Computed values

| compound | space group | theory | ΔEf [eV/atom] |
|---|---|---|---|
| In3GaP2Sb2 | C2/m | DFT (PBEsol) | 0.01 |
| Ga2Al2In3P7 | #44 | HSE06 hybrid DFT | -0.49 |
| BeZn2S3 | #44 | r²SCAN+D3(BJ)-ATM | -1.10 |
| TiIrAg2 | #123 | SCAN | -0.09 |